beta-Si3N4, Mg substitutional on Si next to a vacant N site, in its lowest form at each charge; HSE06 (remark: not checked against measurements); change in defect formation energy at -1.5% volumetric strain under hydrostatic deformation, charge state +1, Fermi level at the VBM 242 meV; change in defect formation energy at +1.5% volumetric strain under hydrostatic deformation, charge state +1, Fermi level at the VBM -272 meV; formation energy at -2% (001) biaxial strain relative to the unstrained crystal, charge state +1, Fermi level at the valence band maximum 415 meV; formation energy at -1% strain under [100] uniaxial stress relative to the unstrained crystal, charge state +1, energetically most favourable orientation, Fermi level at the valence band maximum 12 meV; formation energy at +1% strain under [100] uniaxial stress relative to the unstrained crystal, charge state +1, energetically most favourable orientation, Fermi level at the valence band maximum -152 meV